| compound | space group | case | method | remark | result |
|---|---|---|---|---|---|
| interstitially incorporated O close to where the Al₂O₃ film meets the 4H-SiC(0001) substrate | - | 0.5 Å into the amorphous Al2O3 from interface 2, the C face, (000-1), of 4H-SiC against Al2O3, bonded to 3 Al at charge 0, bonded to 4 Al at charge -2, Fermi level at the VBM of 4H-SiC, against O2 molecules | r²SCAN | one site in one model; includes a wider rearrangement of the stack; the defect moves or rebonds away from this site; its depth differs with its charge; not checked against measurements | formation energy of the defect with charge q = -2 -0.85 eV |
| Ru substituting for Al at the Σ5 (310)[001] symmetric tilt grain boundary in θ-CuAl2 | - | solute coverage 1.1 atoms/nm² | LAK + Landauer transport | the same calculation in r2SCAN missed its lab check on pure metals' clean boundaries; may include another fault beside the boundary; may not be converged | solute-induced increase in specific grain boundary resistance 0.229 fΩ m²; resistance–area product (RA) 0.753 fΩ m²; mean electron reflection probability 40.7 %; Landauer conductance per unit area 0.5398 ×10¹⁵ S/m² |
| a-GaZnO (Ga:Zn = 2:1) | - | Ga atom (bonded to 4 O; 2.64 Å from the defect) at an O vacancy with one H 2.2 Å away (charge -1; as H on metal; the missing O was bonded to 2 Ga and 1 Zn; the metals nearest to the vacant site are Ga at 1.2 Å, Zn at 1.9 Å, Ga at 2.4 Å, Ga at 2.7 Å and Zn at 3.1 Å) | HSE06 on r2SCAN geometries | such values missed their lab check; a learned potential made the glass; metals trap two of the electrons | C_Q(⁷¹Ga) 13.3 MHz |
| gas-phase dissociative electron attachment e⁻ + Se(NH2)(OtBu) → Se(OtBu)⁻ + NH2 | - | - | r2SCAN-D4//ωB97X-D3(BJ) | not checked against measurements | thermochemical threshold at 0 K 0.69 eV |
| monoclinic P21/c Hf₀.₅Zr₀.₅O₂ with 1.56% anion-site C doping and 1.56% of O sites vacant for charge compensation | - | σ = 0, single SQS configuration, Hf₁₆Zr₁₆CO₆₂ | r2SCAN+rVV10 | not checked against measurements | VRH bulk modulus 200 GPa; G_H 97 GPa |
| wet-chemical Ge-Si bond oxidation in SiGe (Ge(SiH₃)₂(OH)-SiH₃ cluster) by aqueous H₂O₂ containing HF | - | microsolvated by 3 additional waters, 1 M etchant with its components preassociated, oxidation via a stepwise route | ωB97M-V/SMD//B3LYP-D4 | this method missed its lab check | Gibbs free energy of association of the separated reactants into the reactant complex at 25 °C 16.9 kJ/mol; ΔG‡(TS1) vs. separated reactants (Si–F formation, 25 °C) 61.3 kJ/mol; free energy ΔG of the first reaction intermediate (scissile bond intact) relative to the separate reactants at 25 °C 42.1 kJ/mol; Gibbs free energy of TS2 (Ge–Si bond cleavage) relative to the separated reactants at 25 °C 61.3 kJ/mol; free energy of INT2 (bond broken, no replacement group bound) with respect to the isolated reactants at 25 °C 19.6 kJ/mol; Gibbs energy of the third transition state relative to the separated reactants (Ge-O forms, O-O breaks and 3 H transfers, 25 °C) 71.4 kJ/mol |
| GeS₂ in non-crystalline form | - | one NH3 molecule, at the top of the barrier in one periodic cell's bottleneck, closest contact 2.41 Å between H of the gas and S of the glass, opening centred 2.59 Å from the nearest atom of the undisturbed structure | r2SCAN+rVV10 | a learned potential made the glass; one of the path's saddles is unconfirmed, so the barrier may be too low; a lower path may be missing | highest harmonic frequency of the guest (host atoms fixed) 3580 cm^-1; 2nd largest harmonic wavenumber of the guest species with the host immobilized 3550 cm^-1; 3rd highest guest harmonic frequency in the frozen-host approximation 3430 cm^-1; harmonic vibrational frequency of the guest's 4th highest mode with the glass atoms frozen 1630 cm^-1; harmonic vibrational frequency of the guest's 5th highest mode with the glass atoms frozen 1610 cm^-1; harmonic vibrational frequency of the guest's 6th highest mode with the glass atoms frozen 1010 cm^-1 |
| amorphous InGaZnO4 with 6.9 OH per nm² | - | band of the antisymmetric Si-O stretch of O bonded to Ga and Si (one mode per cell) at the reacting site after the step O-H* + O-Si(SiCl3)Cl2* → (O)2Si(SiCl3)Cl* + HCl (earlier: Si2Cl6 binds at O-H and loses Cl as HCl; SiCl3 = trichlorosilyl), 1.2 nm² cell | rev-vdW-DF2 | one small patch, and a learned potential made the glass; the product may have lower forms | mean bond length ⟨r⟩ of the stretching bonds 1.622 Å |
| surface reaction SiH₂Cl₂(ads) → SiHCl₂(ads) + H(ads) on Ni/Si-terminated NiSi(111) initially covered with CO at 8.6 per nm² | - | cell cross-section 1.16 nm^2 | harmonic transition-state theory on rev-vdW-DF2 | this method missed its lab check on clean surfaces' barriers; the barrier may be too high, as the path starts above the reactants' lowest state | log10 of the unblocked reaction probability per gas-surface encounter at 300 °C (no blocking by the layer) -13.1 |
| BaTiO3 | P4mm | tetragonal perovskite structure, in tension along [101], other stresses relaxed | r²SCAN | in r2SCAN the structure is unstable, or nearly so, even before it's strained | deformation energy ΔE at 1% strain in tension -1.4 meV atom⁻¹; deformation energy ΔE at 1.38% strain in tension -1.1 meV atom⁻¹; deformation energy ΔE at 1.75% strain in tension -0.6 meV atom⁻¹; deformation energy ΔE at 2.5% strain in tension 0.8 meV atom⁻¹; deformation energy ΔE at 5% strain in tension 9.2 meV atom⁻¹; deformation energy ΔE at 7.5% strain in tension 21.7 meV atom⁻¹ |
| aqueous Al-P scission with H₃PO₄ as the etching species (AlCl₂(H₂O)-PH₂ cluster for AlP) | - | +3 explicit H₂O, c(etchant) = 1 mol/L, metal first coordinates the entering group, alternative to the most favorable path found | r2SCAN-D4/SMD//B3LYP-D4 | this method missed its lab check; rough, as a constrained structure stands in for a saddle; the metal has fewer neighbors than in many solids, so may react far more easily than its film; the metal may hold too few waters; ωB97M-V's barriers on metals are below measured ones | Gibbs free energy barrier at 25 °C (largest rise from the reactants or any preceding minimum) 47.5 kJ/mol |
| gas–solid reaction ScBr₃(g) + 5/2 SiH₂Cl₂(g) → ScSi(s) + 3/2 SiBr₂(g) + 5 HCl(g), written per ScBr₃ molecule | - | - | optB88-vdW//rev-vdW-DF2 | this method missed its lab check, putting depositions too far uphill | reaction energy without zero-point or thermal corrections 6.46 eV; Δ_rG at 200 °C, p_i = 1 bar for every gas 4.58 eV; Δ_rG at 300 °C, p_i = 1 bar for every gas 4.21 eV; Δ_rG at 400 °C, p_i = 1 bar for every gas 3.85 eV |
| a-InZnO (In:Zn = 1:3) | - | Zn atom (bonded to 4 O; 3.40 Å from the defect) at interstitial H (charge -1; as a hydroxyl; nearest metals In at 2.6 Å, Zn at 2.7 Å, In at 2.7 Å, Zn at 2.9 Å and Zn at 2.9 Å) | r²SCAN | such values missed their lab check; a learned potential made the glass; it may ionize in a larger cell; metals trap two of the electrons, and in HSE06 such forms are almost never as stable as charge +1; includes a lasting rearrangement of the glass | ⁶⁷Zn quadrupolar coupling constant C_Q 20.7 MHz; electric field gradient asymmetry parameter 0.33 |
| monoclinic hafnia | - | Sn–C defect pair (Sn_Hf–C_O), O sublattice position coordinated by 3 Hf atoms, mean separation 2.08 Å, total spin magnetization 0 μB (charge state +2), 1 μB (charge state +1), metastable state of the +1 defect | HISS | it has rearranged away from the named sites; one charge is never the lowest (negative U); from an extrapolated curve; such barriers missed their lab check, and real ones can be far lower | height of the crossing point above the initial-state minimum in the configuration coordinate diagram, electron capture at q = +2 0.01 eV |
| hexagonal ZrB₂ (zirconium diboride) | P6/mmm, no. 191 | solute Ga atoms, Δμ_i ≤ 0 and vacancy E_f ≥ 0 as the only bounds on the rich limits, no limits from other compounds | r²SCAN | not checked against measurements; may not be converged with the cell's size; this route is in doubt | activation energy for interstitial diffusion at equilibrium under Zr-rich conditions, referenced to the most stable site 11.38 eV; activation energy for interstitial diffusion at equilibrium under B-rich conditions, referenced to the most stable site 10.49 eV |
| cubic SrTiO3 (Pm-3m) with Sn on 3.7% of the Ti sites (6.2×10²⁰ cm⁻³) | - | periodic array of neutral dopants, at the undoped r2SCAN lattice, site symmetry m-3m | r²SCAN | not checked against measurements; forms that distort the whole host were lower | mean Sn nearest-neighbour bond length 2.013 Å; magnitude of the Sn off-centring from the lattice site 0.00 Å; mean NN distance d_NN of the replaced atom (undoped host) 1.953 Å |